DFT results

amorphous Ga-Zn-O with Ga:Zn = 1:2, O atom (neighbours Ga at 1.82 Å (which has 4 O), Zn at 1.95 Å (4 O), Zn at 1.96 Å (4 O)), defect-free, quenched sample 5, 1 eV broadening, energy scale calibrated to ZnO's measured peak by r²SCAN with a full core hole (remark: not checked against measurements; a learned potential made the glass) → O K-edge absorption cross section at the 1st of 2 peaks 1.20 Mb, O K-edge XANES peak height (absolute cross section, 2nd of 2 peaks) 0.51 Mb
H interstitial near the amorphous La₂O₃/amorphous HfO₂ interface, 0.7 Å into the amorphous La2O3 from interface 1, bonded to 1 O at charge +1, bonded to 1 Hf + 2 La at charge -1, Fermi level at the VBM of amorphous La2O3, against H2 molecules by HISS (remark: one site in one model; its depth differs with its charge; not checked against measurements) → E^f (q = +1) -2.84 eV
As-doped ZnO (P63mc, 1.39% of Zn sites substituted, 5.9×10²⁰ cm⁻³), periodic array of neutral dopants, at the undoped r2SCAN lattice, site symmetry m, no spin-orbit coupling by TASK on r²SCAN geometries (remark: not checked against measurements; another form is close in energy, and other methods may prefer it) → v_doped/v_undoped (band velocity at the Fermi surface, supercell folding corrected) 0.95, spectral weight of the band crossing EF after unfolding 94 %, As band character at EF 1.2 %, host band weight on the substitution site before doping (at the Fermi surface) 0.7 %
atomic H adsorbed on Al-terminated θ-CuAl2(001) precovered with 2.2 dmap per nm², 1.83 nm² cell, dmap: 1-dimethylamino-2-propoxide by rev-vdW-DF2 (remark: this method missed its lab check on clean surfaces; the surface itself rearranges; the clean surface's cell may differ in width) → change in adsorption energy relative to the clean surface (positive = weaker binding) -0.21 eV
wurtzite Zn0.67Mg0.33O with Zr on 4.17% of the cation sites and compensating vacancies on 4.17% of the cation sites, stress-free, one quasi-random Zn28Mg16Zr2O48 cell, lowest unconstrained path found for polarization reversal in 48 formula units by r²SCAN+rVV10 → cell volume per cation at the saddle point 22.87 Å^3, c/a at the transition state 1.350, calculated bandgap (at the transition state) 2.28 eV
amorphous GeS2, reaction S-S + H2O → S-OH + H-S of one molecule with one S-S bond, at one 2.06 Å bond picked for a low transition state, with the attacked S bonded to 1 S and 1 Ge, and the leaving S to 1 S and 1 Ge at an angle of 100° to the bond by PBE0-D3(BJ) on r²SCAN+rVV10 geometries (remark: a learned potential made the glass) → calculated zone-center band gap of the bare supercell before adding the molecule 2.79 eV, calculated Γ-point band gap of the supercell in the pre-reaction complex 2.81 eV, calculated zone-center band gap of the reacted supercell 2.82 eV
the aqueous cleavage of the Si-Si bond of SiF3-Si(SiH3)2GeH3 (a cluster model of SiGe) by HF, 3 further explicit waters, etchant at 1 mol/L, associative path by ωB97M-V/SMD//B3LYP-D4 (remark: this method missed its lab check; B3LYP-D4 and ωB97M-V disagree, so the saddle may be misplaced) → gas-phase electronic energy component of the Gibbs free energy of activation at 25 °C 180.1 kJ/mol, continuum solvation component of the Gibbs free energy barrier at 25 °C -164.5 kJ/mol, vibrational zero-point term in the activation Gibbs energy at T = 25 °C 12.7 kJ/mol, thermal enthalpy term in the activation free energy at 25 °C -4.5 kJ/mol, contribution of the entropy of activation to ΔG‡ at 25 °C (−TΔS‡) 63.6 kJ/mol
amorphous In-Ga-O with In:Ga = 2:1, O atom (neighbours In at 2.02 Å (which has 5 O), In at 2.05 Å (5 O), In at 2.19 Å (6 O); 2.14 Å from the defect) at an O vacancy (charge +2; the missing O was bonded to 4 In; nearest metals In at 2.3 Å, In at 2.3 Å, In at 2.5 Å, In at 2.7 Å and Ga at 3.8 Å) by r²SCAN with half a core hole (remark: such values missed their lab check; a learned potential made the glass) → E_onset(with defect) − E_onset(without defect) for the same atom's O K-edge absorption -0.91 eV, defect-induced shift of the same atom's O K-edge absorption centroid -0.18 eV